Computed values

At the DFT-PBEsol level, AlLiNiPt₂Sn₂Zr₃ in Imm2 shows a shear modulus μ of 73 GPa and a Young's modulus E of 186 GPa.
According to DFT-PBEsol, RuPt2 in P-3m1 has a shear modulus μ of 122 GPa and a Young's modulus E of 323 GPa.
At the DFT-r2SCAN level, La₂Lu₃MoSb₂Y in Pmm2 shows a shear modulus μ of 25 GPa and a Young's modulus E of 65 GPa.
According to DFT-r2SCAN, Al₂ReTi₃ in P-3m1 has a shear modulus μ of 65 GPa and a Young's modulus E of 173 GPa.
At the DFT-r2SCAN level, B₃Mo₃Ni in Cmcm shows a shear modulus μ of 202 GPa and a Young's modulus E of 500 GPa.
At the DFT-r2SCAN level, B₄Mo₂V in Immm shows a shear modulus μ of 217 GPa and a Young's modulus E of 528 GPa.
At the DFT-r2SCAN level, O₁₆RbV₇ in P1 shows a shear modulus μ of 16 GPa and a Young's modulus E of 40 GPa.
At the DFT-PBEsol level, Ni₂RhSb₃Y₃ in Imm2 shows a shear modulus μ of 52 GPa and a Young's modulus E of 133 GPa.